corundum (alumina), $\mathrm{P_{i}}$ defect by r2SCAN with HSE06 band edges (remark: a lower state may be missing; not converged with the cell's size; an unsure finite-size correction; such peaks were too low in GaN) => emission peak if radiative (electron capture at charge +4) 3.18 eV
the intermediate in the aqueous cleavage of the Si-Si bond of SiH2-Si on an edge of a ten-atom cage cut from silicon and capped with H, as on a (100) face (a cluster model of silicon) by F⁻, 3 further explicit waters, etchant at 1 mol/L, direct path with no adduct; at this point: with the bond broken and a new group on the center by ωB97M-V/SMD//B3LYP-D4 => Si-Si Wiberg bond order (bond to the leaving group) 0.06, intrinsic atomic orbital charge on the central Si 0.86 e, intrinsic atomic orbital charge on the leaving Si -0.32 e, Si-F Wiberg bond order (new bond) 0.54